Simulation summary

Sr6Ge (strontium germanide) (space group P-3m1, #164) by r2SCAN meta-GGA → largest site-resolved magnetic moment 0.47 μ_B, saturation magnetization 0.00 T, magnitude of the spin polarization at the Fermi level 0.00 %, energy of the lowest non-ferromagnetic order relative to the ferromagnetic state -12 meV per magnetic atom
HgTi2Te4 (space group Fd-3m) by r2SCAN meta-GGA → mass density 6.41 g/cm³, ΔE vs. competing phases 78 meV atom⁻¹, cohesive energy of the solid 3.33 eV atom⁻¹, density of states at the Fermi energy 0.41 per eV per atom
NiHfS3 (nickel hafnium sulfide) (space group R-3m, #166) by r2SCAN+rVV10 → volume per atom 19.7 Å^3/atom
AgPt2O2 (silver platinum oxide) (space group Imma, #74) by r2SCAN meta-GGA → volume per atom 14.5 Å^3/atom
luzonite-type In0.25Ga0.75As(1 1 0) slab by r2SCAN+rVV10 → surface energy per unit area 0.79 J/m²
CoGaB (cobalt gallium boride) (space group Pmma, #51) by r2SCAN meta-GGA → volume per atom 11.2 Å^3/atom
InGaS (space group P3m1) by r2SCAN+rVV10 → volume per atom 21.5 Å^3/atom
Mn2AlO2F3 (space group Cm, #8) by r2SCAN+U → volume per atom 11.8 Å^3/atom
Cu3Zn2O5 (copper zinc oxide) (space group P2/m, #10) by r2SCAN meta-GGA → magnetization M 0.00 μ_B/atom
As4Te4ICl3 (space group R3m, #160), light: 520, lifetime: 1, gap: HSE06, bands: semilocal by AMSET (on r2SCAN's bands) → electron mobility in the cell 86.9 cm²/(V s), hole mobility (μh) of the cell's absorber 17.0 cm²/(V s)
MnScThO5 (manganese scandium thorium oxide) (space group P21/c, #14) by r2SCAN+U → theoretical Eg^dir 2.18 eV
Co4CuC4 (space group P-3m1) by r2SCAN meta-GGA → volume per atom 8.8 Å^3/atom
ordered ScAs0.5P0.5(10-14) slab (space group R-3m, #166) by r2SCAN meta-GGA → surface energy per unit area 0.78 J/m²
KMg2SbTe (space group Pnma, #62) by HSE06+D3 → theoretical Eg^dir 1.94 eV, mass density 3.73 g/cm³, ΔE vs. competing phases 31 meV atom⁻¹
MnNi4Al6 (space group Immm) by DFT (PBEsol) → volume per atom 12.6 Å^3/atom
YCu5S4 (space group P2/m) by r2SCAN+rVV10 → volume per atom 16.6 Å^3/atom